Calculated properties

Zr2Co2Sn(1 1 0) surface (No. 65), 3.7 Å slab by v2-sregTM -> work function 3.50 eV